Simulation summary

Crystal; Symmetry; Functional; Energy above the hull (EAH) [meV atom⁻¹]; Atomisation energy per atom [eV/atom]; Crystal density [g/cm³]; Energy of formation including the spin-orbit interaction [eV/atom]
rubidium sodium neptunium telluride (Rb₃NaNp₂Te₆); C2/m, monoclinic; r2SCAN+rVV10; 27; 3.62; 5.55; -1.239